* MgScHfFe (P4mm): HSE06 hybrid DFT (remark: doubtful: it includes the strain energy of another functional's geometry) formation energy per atom 0.15 eV/atom
* TiRh5Zn2(100) surface (I4/mmm), 3.9 Å film: r2SCAN meta-GGA WF 4.79 eV
* Hf4PdPtNi2Si4 (Pm): r2SCAN-L formation energy per atom -0.78 eV/atom
* anatase TiO2 (I41/amd), Pd substituting for Ti, 25% Pd: AM05 theoretical max. energy gap near E_F 1.032 eV, theoretical E_gap (HOMO-LUMO) 1.032 eV; vs experiment: undoped TiO2 (anatase, I41/amd): band gap = 3.2 eV (bulk)
* Ba2AuCu (Amm2): PET-OMAD-S (machine-learned potential) volume per atom 31.0 Å³ per atom
* In6AlGaSe6S2 (P1): PET-MAD-S 1.6 (machine-learned potential) (remark: doubtful: it includes the strain energy of another functional's geometry) formation energy per atom -0.70 eV/atom
* ScCr2Pd9 (P4/mmm): mTASK (remark: not the ground state) mean density of states in a window of roughly ±0.4 eV centred on E_F 0.912 states/eV per atom, spin polarisation in the vicinity of the Fermi level 38.72 %, maximum spin magnetic moment on a single atom 3.924 μ_B
* Hf3S4Te2 (C2/m): r2SCAN+SOC mean density of states in a window of roughly ±0.2 eV centred on E_F 0.101 states/eV per atom
* Ca2PtP, slab model of the (010) surface, about 9 Å thick (on the ordered crystal's own axes): HISS theoretical electronic band gap 0.00 eV
* TaW2Mo (Fm-3m): PET-OMAD-S (machine-learned potential) frequency of the lowest Γ-point optical mode (negative values denote imaginary frequencies) 161.5 1/cm
* NbW3S6Te2 (Cm), neutral S vacancy (site 2 of 6), 24-atom cell, from the pure elements: r2SCAN meta-GGA (remark: doubtful: it includes the strain energy of another functional's geometry) energy of formation 3.27 eV
* Fe4Pt4Ni5 (P-1): DFT (PBEsol) (remark: doubtful: it relaxed to a cell whose proportions differ from the given one's by over 8%) mean density of states in a window of roughly ±0.4 eV centred on E_F 0.911 states/eV per atom, spin polarisation in the vicinity of the Fermi level -47.02 %, maximum spin magnetic moment on a single atom 2.928 μ_B